{"formula": "Al(CH3CH(CH2)CH3)2(iPr-amd) adsorbed on Al-terminated NiAl(100)", "case": "iPr-amd: N,N'-diisopropylacetamidinate", "xc": "rev-vdW-DF2", "vibrational zero-point energy change accompanying adsorption [eV]": -0.01, "q_Bader(ads) [e]": -2.34, "adsorption-induced work function change at a coverage of one adsorbate per 1.49 nm² [eV]": -0.78, "maximum harmonic vibrational wavenumber of the adsorbate [cm^-1]": 3058}
{"formula": "IrO2 adsorbed on Ir(100)", "xc": "rev-vdW-DF2", "vibrational zero-point energy change accompanying adsorption [eV]": 0.04, "q_Bader(ads) [e]": -0.76, "adsorption-induced work function change at a coverage of one adsorbate per 1.19 nm² [eV]": 0.05, "maximum harmonic vibrational wavenumber of the adsorbate [cm^-1]": 668}
{"formula": "MoO2I adsorbed on Mo/Si-terminated tetragonal MoSi2(110)", "xc": "rev-vdW-DF2", "vibrational zero-point energy change accompanying adsorption [eV]": 0.02, "q_Bader(ads) [e]": -1.18, "adsorption-induced work function change at a coverage of one adsorbate per 1.25 nm² [eV]": 0.37, "maximum harmonic vibrational wavenumber of the adsorbate [cm^-1]": 675}
{"formula": "CH₃I* on Al-terminated Ni₂Al₃(10-11)", "xc": "rev-vdW-DF2", "vibrational zero-point energy change accompanying adsorption [eV]": -0.01, "q_Bader(ads) [e]": -0.25, "adsorption-induced work function change at a coverage of one adsorbate per 1.21 nm² [eV]": -0.28, "maximum harmonic vibrational wavenumber of the adsorbate [cm^-1]": 3110}
{"formula": "SiF2I2 adsorbed on Si/Ti-terminated Ti5Si3(0001)", "xc": "rev-vdW-DF2", "remark": "the program warned about an electronic state; an adsorbate has partly split", "vibrational zero-point energy change accompanying adsorption [eV]": -0.02, "q_Bader(ads) [e]": -1.11, "adsorption-induced work function change at a coverage of one adsorbate per 1.44 nm² [eV]": 0.27, "maximum harmonic vibrational wavenumber of the adsorbate [cm^-1]": 784}
{"formula": "O₂(ads) on RuAl(110) with Al/Ru termination", "xc": "rev-vdW-DF2", "remark": "some starts fell apart, so it may be short-lived", "vibrational zero-point energy change accompanying adsorption [eV]": 0.04, "q_Bader(ads) [e]": -0.78, "adsorption-induced work function change at a coverage of one adsorbate per 1.01 nm² [eV]": 0.37, "maximum harmonic vibrational wavenumber of the adsorbate [cm^-1]": 678}
{"formula": "Al(CH3CH(CH2)CH3)2(Me-amd) adsorbed on Al/Cu-terminated η2-CuAl(001) (axes b < c < a)", "case": "Me-amd: N,N'-dimethylacetamidinate", "xc": "rev-vdW-DF2", "remark": "some starts fell apart, so it may be short-lived", "vibrational zero-point energy change accompanying adsorption [eV]": 0.01, "q_Bader(ads) [e]": -1.67, "adsorption-induced work function change at a coverage of one adsorbate per 1.48 nm² [eV]": -0.19, "maximum harmonic vibrational wavenumber of the adsorbate [cm^-1]": 3009}
{"formula": "AlI₃ on Al/Cu-terminated θ-CuAl₂(101)", "xc": "rev-vdW-DF2", "vibrational zero-point energy change accompanying adsorption [eV]": 0.01, "q_Bader(ads) [e]": -0.26, "adsorption-induced work function change at a coverage of one adsorbate per 1.41 nm² [eV]": 0.27, "maximum harmonic vibrational wavenumber of the adsorbate [cm^-1]": 345}
{"formula": "adsorbed cyclo[C(CH₃)(SiI₃)CHCHCHCH] on Si-terminated ZrSi₂(021) (lattice setting c < a < b)", "xc": "rev-vdW-DF2", "vibrational zero-point energy change accompanying adsorption [eV]": -0.01, "q_Bader(ads) [e]": -1.15, "adsorption-induced work function change at a coverage of one adsorbate per 1.53 nm² [eV]": -0.44, "maximum harmonic vibrational wavenumber of the adsorbate [cm^-1]": 3095}
{"formula": "SiBrI₃* on Si-terminated Mo₅Si₃(110)", "xc": "rev-vdW-DF2", "vibrational zero-point energy change accompanying adsorption [eV]": 0, "q_Bader(ads) [e]": -0.57, "adsorption-induced work function change at a coverage of one adsorbate per 1.01 nm² [eV]": -0.12, "maximum harmonic vibrational wavenumber of the adsorbate [cm^-1]": 349}
{"formula": "SiF2I2 adsorbed on Si-terminated HfSi(210) (axes b < c < a)", "xc": "rev-vdW-DF2", "remark": "an adsorbate has partly split", "vibrational zero-point energy change accompanying adsorption [eV]": -0.01, "q_Bader(ads) [e]": -1.03, "adsorption-induced work function change at a coverage of one adsorbate per 1.07 nm² [eV]": 0.66, "maximum harmonic vibrational wavenumber of the adsorbate [cm^-1]": 822}